r2SCAN gives tetragonal ZrCd₃ in I4/mmm, No. 139 (keeping the ZrAl₃ lattice) a density of states within about 0.2 eV of the Fermi energy of 0.588 states/eV per atom.

MACE-MPA-0+D3(BJ) (machine-learned potential) predicts that Al4Se3S in P3m1 (+0.8% biaxial strain in the (0001) plane) has an energy relative to the unstrained structure of 1.076 meV atom⁻¹ and an avg. in-plane stress (+ = tension) of 0.870 GPa.

HSE06@PBE gives monoclinic WGe₂SiO₈ in C2, No. 5 a calculated min. direct gap of 2.968 eV.

r2SCAN predicts that orthorhombic GeSi₂C₂Sn in Imm2, No. 44 has a density of states within about 0.2 eV of the Fermi energy of 0.228 states/eV per atom.